First-principles data

BaMgIn3 (I-4m2), wavelength: 250, thickness: 10 / PBEsol, for the best-conducting or the mean polarisation (remark: above a zero of ε1 at 0.95 eV that is too damped to count) / first plasmon energy Ep (best-conducting or mean polarisation) 10.35 eV
TaBeAl₃C₄ (P3̄m1) / r2SCAN meta-GGA / shear modulus μ 104.6 GPa / Young's modulus (Y) 265 GPa
Cs₃Cu₃P₂ (R3̄m) / r2SCAN+rVV10 / magnetization M 0.00 μB/atom
Heusler YPd₂In / DFT (PBEsol) / magnetization M 0.00 μB/atom
LaOI (P4/nmm) / r2SCAN meta-GGA / εs 11.7
ZnTi₃Nb₂O₁₂ (Cmmm) / r2SCAN with independent particles and HSE06's gap, at 589 nm / optical birefringence at λ = 589 nm (provided ħω is below the direct bandgap) 0.253 / refractive index at 589 nm (for photon energies below the direct gap) 2.51
NaLi3Zn2Cl8 (P21/m) / r2SCAN+rVV10 / mean atomic volume 21.0 Å^3/atom
CaY₂Ge₂Te₂ (R3̄m) / r2SCAN+rVV10 / formation enthalpy -1.29 eV/atom